First-principles data

Q: What does DFT-r2SCAN give for monoclinic Pt$_{7}$In$_{3}$ [C2/m]?
A: The shortest Pt–In distance is 2.75 Å.

Q: What does r²SCAN+U give for Li6Mn5SbO12 [C2]?
A: The shortest Li–O distance is 1.83 Å, the shortest Mn–O distance is 1.95 Å and the shortest Sb–O distance is 1.95 Å.

Q: What does r²SCAN+rVV10 give for tetragonal Fr$_{2}$K$_{2}$OI$_{2}$ [I4/mmm]?
A: The shortest K–O distance is 2.74 Å, the shortest Fr–O distance is 2.82 Å and the shortest K–I distance is 3.64 Å.

Task: estimate the r²SCAN+rVV10 result for triclinic C$_{12}$H$_{8}$MnN$_{2}$Se$_{3}$Sn [P$\bar{1}$].
Answer: shortest H–C distance 1.08 Å, shortest N–C distance 1.33 Å, first-neighbor distance r(C–C) 1.36 Å, shortest N–Mn distance 2.22 Å and shortest Sn–Se distance 2.48 Å